Calculated properties

1. delafossite YCuO2 (R-3m), Ge substituting for Cu, 1 in 7: r2SCAN+D3(BJ) net spin magnetisation per cell 1 μ_B